DFT results

Q: What does DFT-HSE06 give for a N_i center in alpha-As2Te3 (No. 12) (remark: this charge state isn't settled)?
A: The distance from the N atom to its nearest neighbour, As (charge +1) is 1.87 Å.